Calculated properties

Mn2PtO6 [P42/mnm] was studied in r²SCAN+U, where its largest atomic moment equals 2.53 μB, its magnetisation equals 0.00 T and its lead of parallel spins over the best other order equals -40 meV per magnetic atom.

Within r2SCAN, the (111) surface plane of CaAgI3 [C2/m] is found to have a surface energy of 0.14 J/m².